[hybrid DFT (HSE06)] ZrNi₅ (space group Cmmm), uniaxial strain ∥ [010]: +1.6%: calculated band gap = 0.00 eV; vs measured: unstrained ZrNi5 (AuBe5 type, F-43m): band gap = 0 eV (a metal, no gap)
[DD-PBE0] SnPt₂S₄Se₂ (space group P3m1), uniaxial strain ∥ [11̄00]: +1.5%: calculated band gap = 0.73 eV
[DFT (r2SCAN)] ordered MoGe₀.₅Si₁.₅ (space group C2): density = 7.021 g/cm³, mean distance to the nearest neighbour = 2.562 Å, lattice constant a = 4.630 Å, lattice constant b = 8.128 Å, lattice constant c = 4.953 Å, β of the conventional cell = 117.7 °
[TASK] Ca₄SnTe₅ (space group I4/mmm): hole mass (harmonic mean over directions) = 0.114 m_e
[SevenNet-0 (machine-learned potential)] Ba₂SrGa₂AsP₃ (space group Cm) (remark: without LO-TO splitting): top optical phonon = 264 cm-1
[SOGGA] CuIn4 (space group Pm-3m): volume = 24.9 Å³/atom
[GFN1-xTB (tight binding)] ordered InAs₀.₇₅Sb₀.₂₅ (space group R3m), -1.5% biaxial (0001) strain at constant perpendicular cell length (remark: without LO-TO splitting): top optical phonon = 241 cm-1
[DFT (PBEsol)] SnCuP (space group P6̄2m): density of states within about 0.2 eV of the Fermi level = 0.214 states/eV per atom